Calculated properties

1. Cu2MoTe4 in I-42m, holes: r2SCAN + SOC (remark: The undoped crystal's own electrons and holes change the coefficient by 10 μV/K or more up to 10¹⁹ per cm³ at 600 K and up to 10²⁰ at 900 K, and the second set's often at heavier doping and lower temperature too. Those values hang on the gap, and on giving electrons and holes the same relaxation time. r2SCAN usually makes a gap too narrow. HSE06 gives these bands a gap of 0.71 eV) Seebeck coefficient (1e+18 cm⁻³ doping, 900 K) 148 μV/K, Seebeck coefficient (1e+19 cm⁻³ doping, 900 K) 202 μV/K, Seebeck coefficient (1e+20 cm⁻³ doping, 900 K) 253 μV/K, Seebeck coefficient (1e+21 cm⁻³ doping, 900 K) 115 μV/K
2. CaInBr3 in Cmcm, holes: HSE06 + SOC Seebeck coefficient (1e+18 cm⁻³ doping, 900 K) 706 μV/K, Seebeck coefficient (1e+19 cm⁻³ doping, 900 K) 508 μV/K, Seebeck coefficient (1e+20 cm⁻³ doping, 900 K) 313 μV/K, Seebeck coefficient (1e+21 cm⁻³ doping, 900 K) 137 μV/K